Computed values

## TiO₂ in the rutile structure with Al on 2 of the Ti sites and 1 O site left vacant in 24 formula units, most stable configuration found, cell and ions fully relaxed, Cm symmetry
PBEsol results
remark: not checked against measurements
wavenumber of the lowest-lying optic mode at the Brillouin-zone centre (71-atom cell, no LO–TO splitting): 20 cm^-1
maximum optical phonon frequency at Γ (71-atom cell, LO–TO splitting neglected): 885 cm^-1

## amorphous In-Ga-Zn-O (In:Ga:Zn = 1:3:2), O atom (bonded to 1 In, 1 Ga and 1 Zn; 2.88 Å from the defect) at an O vacancy holding two H (charge 0; as two H on metals; the missing O was bonded to 2 In, 1 Ga and 1 Zn; nearest metals In at 1.6 Å, Ga at 1.8 Å, Zn at 2.7 Å, In at 3.3 Å and Ga at 3.8 Å)
r²SCAN results
remark: such values missed their lab check; a learned potential made the glass; the structure isn't a minimum in HSE06; includes a lasting rearrangement of the glass
¹⁷O quadrupole coupling C_Q (eQV_zz/h): 4.62 MHz
quadrupolar asymmetry parameter η_Q: 0.38

## InGaZnO4 in P2/m, Rh on Ga's site, Ga and Zn ordered in rows, charge +1, spin 1/2, about Cs symmetry
PBEsol on HSE06 geometries results
total gallium spin population: 0.03 electrons
total indium spin population: 0.00 electrons
total oxygen spin population: 0.38 electrons
total rhodium spin population: 0.57 electrons
total zinc spin population: 0.02 electrons

## hcp Ru(11-20) with one adsorbed N atom per cell, 80 Å² surface cell
r2SCAN + Boltzmann transport results
remark: this method missed its lab check
diffusivity of surface scattering, 1 - p (0 if perfectly specular): 0.791
resistivity increase due to surface scattering times film thickness, per surface, for thick films, averaged over the direction of current flow: 6.09 μΩ cm nm
excess resistivity × film thickness per surface, thick-film limit, for current flow along [0001]: 3.12 μΩ cm nm
excess resistivity × film thickness per surface, thick-film limit, for current flow along [11̄00]: 9.07 μΩ cm nm
diffuse electron scattering cross section per defect: 13.0 Å²
Δ(ρt) relative to the clean surface, per defect per nm²: 1.00 μΩ cm nm

## otherwise clean Si(001)-2×1, band of the bend of GeH bonded to three Si (2 modes per cell) at the reacting site before the step H* + H* → H2(g) (at the two atoms of one dimer (Si-H and Ge-H)), 2.4 nm² cell
PBEsol results
intensity-weighted mean harmonic frequency: 533 cm^-1

## CoSi₂ in Fm3̄m, Ru_Co center, rich limits from the elemental reference phases or the onset of spontaneous vacancy formation, neglecting secondary compound phases
r²SCAN results
remark: not checked against measurements
Ru impurity formation energy in the Co-rich limit, referenced to bulk Ru: 0.68 eV
Ru impurity formation energy in the Si-rich limit, referenced to bulk Ru: -0.55 eV

## the reaction Ta((CH3)3CNH2)(NH2)* → Ta(NH2)* + (CH3)3CNH2* on N-terminated ε-TaN(10-11)
RPBE//rev-vdW-DF2 results
remark: this method puts whole depositions too far uphill
reaction energy with each species adsorbed separately: -0.03 eV

## gaseous OsO3, name: osmium trioxide
binary-encounter-Bethe (BEB) theory on Hartree-Fock orbitals with an ωB97M-V threshold results
remark: not checked against measurements; Hartree-Fock's electronic state may differ from DFT's
maximum total electron ionization cross section σ_max: 7.46 Å²
position of the maximum in the electron ionisation cross-section: 100 eV